DFT results

Compound & Space group & Case & Functional & Result \\
\hline
ZnIn$_2$Ga$_2$As$_4$Te & P1 & start: r²SCAN, carriers: electrons & G0W0 from r2SCAN & G0W0 electron effective mass along the lightest direction 0.06 m0; electron effective mass m* from one-shot GW along the axis of largest mass 0.07 m0; assured m*$_{DOS}$,e (G₀W₀) 0.06 m0; N$_v$*K* (electrons, G_0W_0) 0.9; assured N$_v$*K* for electrons from one-shot GW 0.9 \\
calcium metavanadate & Pmn2$_1$ & start: r²SCAN, carriers: electrons & G0W0 from r2SCAN & G0W0 electron effective mass along the lightest direction 0.79 m0; assured m*$_{DOS}$,e (G₀W₀) 2.45 m0; N$_v$*K* (electrons, G_0W_0) 3.2; assured N$_v$*K* for electrons from one-shot GW 2.9 \\
ZnNb4S8 & F-43m & start: r²SCAN, carriers: electrons & G0W0 from r2SCAN & G0W0 electron effective mass along the lightest direction 1.23 m0; electron effective mass m* from one-shot GW along the axis of largest mass 1.23 m0; assured m*$_{DOS}$,e (G₀W₀) 2.37 m0; N$_v$*K* (electrons, G_0W_0) 2.7; assured N$_v$*K* for electrons from one-shot GW 2.7 \\
KNaNb$_2$Se$_4$ & P$\bar{3}$m1 & start: r²SCAN, carriers: electrons & G0W0 from r2SCAN & G0W0 electron effective mass along the lightest direction 0.50 m0; electron effective mass m* from one-shot GW along the axis of largest mass 0.94 m0; assured m*$_{DOS}$,e (G₀W₀) 2.58 m0; N$_v$*K* (electrons, G_0W_0) 6.7; assured N$_v$*K* for electrons from one-shot GW 6.7 \\